Simulation summary

We ran SCAN+rVV10 on cubic Cd1 Ru2 V1 in No. 225 (at 10 GPa) and found that its theoretical band gap is 0.00 eV. We ran GLLB-SC on tetragonal ordered Hf0.5Ti0.5O2 in No. 141 and found that its theoretical band gap is 6.12 eV. Experimentally, Hf0.5Ti0.5O2 (orthorhombic, Pbcn) has an optical gap of 3.42 eV (film, as deposited, indirect allowed transition, XPS Hf:Ti 0.48:0.52, optical absorption). When hexagonal Ag1 La1 Pb1 in No. 186 is calculated with WC, the theoretical band gap is 0.00 eV. When monoclinic O2 Si1 in No. 14 is calculated with HISS, the theoretical band gap is 8.57 eV. Experiment gives O2 Si1 (phase not stated) a band gap of 9.0 eV (indirect). When trigonal C5 Cr1 Si3 Ti1 in No. 156 (+1% equibiaxial strain in (0001)) is calculated with DFT-r2SCAN, the theoretical band gap is 0.41 eV. When NaCl-type GaN ([001] axis strained uniaxially by -2%) is calculated with sX-LDA, the theoretical band gap is 1.50 eV. Experimentally, unstrained GaN (P63mc) has a band gap of 3.36 eV (300 K, direct). When cubic Ge1 N4 Si2 in No. 227 is calculated with DFT-HSE06, the theoretical band gap is 4.73 eV. We ran DFT-HSE06 on Mg5ZnO6 in P-3m1 (+0.75% biaxial strain in the (0001) plane) and found that its theoretical band gap is 5.29 eV. We ran PBEsol+SOC on rhombohedral Cu1 Ge1 P1 Te1 in No. 160 and found that its theoretical band gap is 0.00 eV. We ran DFT-HSE06 on tetragonal Al2 Ir3 V1 in No. 123 and found that its theoretical band gap is 0.00 eV. We ran DFT-PBEsol on trigonal Cd2 Mg1 Se3 in No. 164 (remark: doubtful: the gap is so narrow that the bands may be crossed or inverted) and found that its theoretical band gap is 0.11 eV. We ran DFT-HSE06 on monoclinic Al2 In1 N6 Sc2 Y1 in No. 8 and found that its theoretical band gap is 2.20 eV. When rutile HfO2 in P42/mnm is calculated with DFT-r2SCAN, the theoretical band gap is 4.53 eV. Experiment gives HfO2 (monoclinic, P21/c) a band gap of 5.7 eV. When orthorhombic Mo1 S3 in No. 74 (-2% equibiaxial strain in (001)) is calculated with GFN1-xTB (tight binding), the theoretical band gap is 0.00 eV. We ran DFT-HSE06 on tetragonal Ag1 S1 Tl1 in No. 129 and found that its theoretical band gap is 1.14 eV. We ran DFT-HSE06 on tetragonal Al1 B1 N2 in No. 115 (at 4 GPa) and found that its theoretical band gap is 3.95 eV. When tetragonal Pb1 Ta2 in No. 139 is calculated with M06-SX, the theoretical band gap is 0.00 eV. When Pd5In in R32 (on the lattice of Ag5In) is calculated with DFT-HSE06, the theoretical band gap is 0.00 eV. We ran GW (G₀W₀@r2SCAN) on LaScNb2O8 in I-4 and found that its theoretical band gap is 5.36 eV. We ran RS-DDH on cubic Br6 Rb2 Zr1 in No. 225 and found that its theoretical band gap is 5.02 eV. When Ca3La2 in R-3m is calculated with DFT-HSE06, the theoretical band gap is 0.00 eV. When rhombohedral Ag3 Co2 in No. 166 is calculated with HISS (remark: doubtful: it relaxed to a cell whose proportions differ from the given one's by over 8%), the theoretical band gap is 0.00 eV. We ran QSGW on LiSc2BiO6 in R3 and found that its theoretical band gap is 4.72 eV. We ran DFT-HSE06 on hexagonal Ag1 Ga1 Sc1 in No. 187 and found that its theoretical band gap is 0.00 eV.